Calculations on Li3BiBr6 (lithium bismuth bromide) [C2] (ion: Br, by: vacancy, directions: 1) with a search for hops corrected in HSE06 (with a learned potential, which alone relaxed some or all structures) yield an activation energy for bromine migration by the vacancy mechanism along the most favourable path, calculated with HSE06 of 0.231 eV. Calculations on Na2Pb3Br8 (sodium lead bromide) [R-3m] (ion: Br, by: vacancy, directions: 1) with a search for hops corrected in HSE06 (with a learned potential, which alone relaxed some or all structures) (remark: here with no correction for the supercell's size) yield an activation energy for bromine migration by the vacancy mechanism along the most favourable path, calculated with HSE06 of 0.133 eV.